At the HSE06 on r2SCAN+rVV10 geometries level, a free-standing Hf0.5Zr0.5O2 slab (parent phase: monoclinic P21/c, orientation: (001), cation layers: 2) (Hf and Zr in alternate planes, with 2 H2O taken up on each face per 27 Å² cell) (remark: this method missed its lab check; sensitive to the arrangement of H; the k-mesh can miss a band edge) shows an ionization energy (IE) from the bulk VBM to the higher of the two faces' vacuum levels of 7.16 eV and an ionisation potential from the bulk valence band maximum at the lower-vacuum-level face of 6.90 eV.
At the HSE06 on r2SCAN+rVV10 geometries level, a free-standing (001) film of 6 cation layers cut from tetragonal (P42/nmc) ZrO2 (indexed on a 3.6 × 3.6 × 5.2 Å cell, 2×1 cell, bare) (remark: this method missed its lab check; the k-mesh can miss a band edge) shows an ionization energy from the bulk VBM averaged over both surfaces of 8.85 eV.
At the one-shot HSE06 on r2SCAN+rVV10 orbitals and geometries level, a free-standing HfO2 slab (parent phase: monoclinic P21/c, orientation: (011), cation layers: 6) (bare) (remark: not checked against measurements; the k-mesh can miss a band edge) shows an ionization energy averaged over both surfaces of 7.09 eV, an E_vac − E_CBM averaged over both faces of 1.63 eV and a calculated Eg (counting any surface states) of 5.46 eV.
According to HSE06 on r2SCAN+rVV10 geometries, an unsupported 6-cation-layer slab model of the brookite TiO2 (100) surface (indexed on a 9.2 × 5.4 × 5.1 Å cell, at -2% biaxial strain, bare) (remark: not checked against measurements; the k-mesh can miss a band edge) has an ionization energy averaged over both surfaces of 8.80 eV, an E_vac − E_CBM averaged over both faces of 4.88 eV and a calculated Eg (counting any surface states) of 3.93 eV.